{"formula": "Ge2O6ScTa", "sg": "Fm-3m, #225", "case": "4.5 GPa", "xc": "PBEsol", "average volume per atom [Å^3/atom]": 12.4}
{"formula": "GaIn2Sb3", "sg": "Imm2, #44", "xc": "PBE+D3(BJ)", "remark": "doubtful: it includes the strain energy of another functional's geometry", "enthalpy of formation [eV atom⁻¹]": -0.06}
{"formula": "LaYO3 (lanthanum yttriate)", "sg": "P3m1, #156", "case": "uniaxial strain ∥ [1-100]: -1.5%", "xc": "RPBE", "theoretical Eg (direct) [eV]": 4.528}
{"formula": "MnTe (manganese(II) telluride)", "sg": "P6_3/mmc, #194", "case": "0.5 GPa", "xc": "PBEsol", "remark": "doubtful", "mean density of states in a window of roughly ±0.2 eV centred on EF [states/eV per atom]": 0.381}